Calculated properties

According to DFT (LDA), monoclinic InGaO$_{3}$ (+0.8% equibiaxial strain in (001)) (remark: doubtful) has a hole mass (harmonic mean over directions) of 4.308 m_e. At the PBE+U level, brookite TiO$_{2}$ (Pbca) shows a hole mass (harmonic mean over directions) of 1.538 m_e. In experiments on TiO2 (anatase, I41/amd), the hole mass is 0.8 m_e (298 K). At the DFT (PBE) level, Ba$_{2}$ZnBiSb (Ima2) (+2.4% equibiaxial strain in (100)) shows a hole mass (harmonic mean over directions) of 0.174 m_e, an energy relative to the unstrained cell of 8.280 meV/atom and a mean in-plane stress, positive in tension of 1.403 GPa. According to GLLB-SC, a sheet of WMoS3Se (+1.6% uniaxial strain in its plane, at right angles to a shortest lattice vector, other dimensions held) has a hole mass (harmonic mean over directions) of 2.103 m_e.